{"formula": "B2 CuTi", "case": "relaxed from the CsCl structure type", "xc": "DFT-PBEsol", "density of states within about 0.2 eV of the Fermi energy [states/eV per atom]": 1.917, "avg. Fermi velocity v_F [10⁵ m/s]": 1.922}
{"formula": "monoclinic CoGe", "sg": "C2/m", "case": "+2.4% biaxial strain in the (001) plane", "xc": "DFT-r2SCAN", "density of states within about 0.2 eV of the Fermi energy [states/eV per atom]": 0.546, "strain energy E_s [meV per atom]": 14.55, "mean in-plane normal stress in the tension-positive convention [GPa]": 7.212}
{"formula": "rock salt titanium(IV) carbide", "sg": "Fm-3m", "lab value": "shear modulus 186 GPa (single crystal, 298 K, carbon-deficient, C/Ti 0.91), Young's modulus 462 GPa (298 K, average value), C11 500 GPa (NaCl structure), C12 113 GPa (NaCl structure), C44 175 GPa (cubic, single crystal, 298 K)", "xc": "LAK", "density of states within about 0.2 eV of the Fermi energy [states/eV per atom]": 0.119, "G_VRH [GPa]": 190.9, "aggregate Young's modulus Y (VRH) [GPa]": 459.4, "c11 [GPa]": 535.3, "c12 [GPa]": 119.1, "c44 [GPa]": 180.3}
{"formula": "TiTaCo2", "sg": "P4/mmm", "xc": "DFT-PBEsol", "density of states within about 0.2 eV of the Fermi energy [states/eV per atom]": 0.864, "avg. Fermi velocity v_F [10⁵ m/s]": 2.705}